DFT results

Q: What does hybrid DFT (HSE06) give for MgLa3O4N [No. 123]?
A: The net spin moment is 0.0 μB/atom.